Calculated properties

[WC] rutile VO2 (P42/mnm): net magnetic moment μ = 0.33 μ_B/atom
[vdW-DF-cx] wurtzite InN: computed electronic band gap = 0.00 eV; vs measured: band gap 0.7 eV (approximate)
[PET-MAD-S 1.6+D3(BJ) (machine-learned potential)] F1 Sb1 Se2 Sr1 (P4/nmm), ultrathin sheet, 1L nanosheet: cleaving energy = 0.50 J/m^2
[GGA-PBE] 6H-ZnS (10-10) (P63mc), slab thickness = 4.4 Å: mean NN distance = 2.199 Å, z_max − z_min of the slab's atomic positions = 3.959 Å, min. internuclear distance = 2.084 Å